First-principles data

When the (101) surface of FeSi2 (space group P4/mmm) is calculated with GGA-PBE, the adsorption energy of C by PBE is 2.87 eV, the adsorption energy of O by PBE is -0.74 eV and the adsorption energy of C less that of O by PBE is 3.61 eV.